compound  case  theory  remark  k_stretch(Pt–Ga) for the 3 nearest Ga atoms [eV/Å²]  k_stretch(Pt–As) for the 3 nearest As atoms [eV/Å²]
gallium arsenide  Pt_i, zero net charge  PBEsol  rough, as an atom is too loosely held to be harmonic  4.7  4.2